We ran EAM (force field) on Ta₆WMo [I4/mmm, #139] (under biaxial strain of +1% in the (110) plane, other dimensions fixed) and found that its strain energy is 4.847 meV atom⁻¹ and its mean biaxial stress (tension positive) is 4.391 GPa.